Hf2ZrNiPd3As4 (Pm) by r²SCAN => volume 17.6 Å³ per atom
Sr3Zn2O4Cl2 (I4/mmm) by r²SCAN => volume 16.5 Å³ per atom
MgRuSn (Fdd2) by r²SCAN => volume 17.0 Å³ per atom
La2Pd4AuAl3 (P-4m2) by r²SCAN => volume 20.0 Å³ per atom